Crystal	System	Theory	Remark	Passivation reaction energy (exothermic negative), exchanging atoms with H₂ and O₂ gas molecules, Fermi level at mid-gap of silicon [eV]	Passivation reaction energy (negative if exothermic) from H2O (Fermi level at mid-gap of Si) [eV]
a regular Si-Si bond with added H and OH near the interface of Si4O5N2 on Si(001)	1.0 Å into the Si from interface 1	HISS	one site in one model; a lower structure may be missing; not checked against measurements	-3.51	-0.75